Calculated properties

compound	theory	remark	result
P63/m Nb3Se4(10-10) on I4/mmm Pt2Si(101)	r2SCAN+rVV10	-	work of separation 1.52 J m-2; minimum interfacial distance 2.57 Å; contact potential across the interface -1.40 eV
monoclinic PbTi3O7(001)/orthorhombic AgCuS(001)	r2SCAN+rVV10	-	work of separation 0.84 J m-2; minimum interfacial distance 1.99 Å
tetragonal Pd4Se(100)/tetragonal CuAlS2(101)	r2SCAN+rVV10	this method failed a lab check: work of separation	work of separation 1.84 J m-2
rhombohedral KPrS2(10-11)/monoclinic Cu2SiSe3(010)	r2SCAN+rVV10	-	work of separation 0.40 J m-2; minimum interfacial distance 2.14 Å; interface dipole barrier -1.36 eV
tetragonal AgGaS2(101)/cubic TiPtGe(100)	r2SCAN+rVV10	-	work of separation 1.64 J m-2; minimum interfacial distance 2.31 Å; interface dipole barrier 0.75 eV
Ru(0001) on AlF3(10−10) (rhombohedral trifluoride structure)	r2SCAN+rVV10	this method failed a lab check: a work of adhesion's change between two substrates	work of separation 0.21 J m-2; work of adhesion W_ad (at most 2γ_metal) 0.21 J m-2; equilibrium contact angle 159 degrees
Sr(111) on an aluminium diboride-structured ScB2(10−11) substrate	r2SCAN+rVV10	-	work of separation 1.66 J m-2; work of adhesion W_ad (at most 2γ_metal) 0.86 J m-2; equilibrium contact angle 0 degrees; equilibrium interfacial distance d_0 2.46 Å
C2/m As2Te3(001) on P-1 In4Sn3O12(001)	r2SCAN+rVV10	-	work of separation 0.65 J m-2; minimum interfacial distance 1.79 Å; interface dipole barrier -0.42 eV
Pmmn Ag3Sn(100) on P6222 NbSi2(10-10)	r2SCAN+rVV10	-	work of separation 2.08 J m-2; minimum interfacial distance 2.50 Å; contact potential across the interface 0.91 eV
cubic InSb(100)/trigonal La2O3(0001)	r2SCAN+rVV10	-	work of separation 0.57 J m-2; minimum interfacial distance 2.17 Å; interface dipole barrier 0.87 eV
R-3m As(0001) on Imma SiB3(110)	r2SCAN+rVV10	this method failed a lab check: work of separation	work of separation 1.69 J m-2
tetragonal TaP(101)/cubic La2O3(110)	r2SCAN+rVV10	this method failed a lab check: work of separation	work of separation 1.74 J m-2
orthorhombic Sb2S3(101)/rhombohedral Sr2NI(10-11)	r2SCAN+rVV10	-	work of separation 0.56 J m-2; minimum interfacial distance 1.69 Å; interface dipole barrier 1.28 eV
cubic SrTe(100)/tetragonal InGaSb2(100) [zincblende (110)]	r2SCAN+rVV10	-	work of separation 0.30 J m-2; minimum interfacial distance 3.18 Å; interface dipole barrier -0.69 eV
F-43m BP(110) on P-3m1 CaMg2Bi2(0001)	r2SCAN+rVV10	-	work of separation 0.69 J m-2; minimum interfacial distance 2.29 Å; interface dipole barrier 1.82 eV
GaSe(0001) (P63/mmc)/rhombohedral Al2O3(0001)	r2SCAN+rVV10	-	work of separation 0.39 J m-2; minimum interfacial distance 2.85 Å; interface dipole barrier -0.48 eV